First-principles data

crystal, space group, case, functional, remark, formation energy [eV]
Zr4AuGa, P4/mcc, "neutral Ga interstitial, 24-atom cell, from the pure elements", HSE06, doubtful: it includes the strain energy of another functional's geometry, 1.2